{"formula": "orthorhombic NiRe₃", "sg": "Pmmn", "xc": "r2SCAN+rVV10", "magnetization M [Bohr magnetons per atom]": 0.0}
{"formula": "tetragonal CSi₃", "sg": "P4̄m2", "xc": "r2SCAN+rVV10", "magnetization M [Bohr magnetons per atom]": 0.0}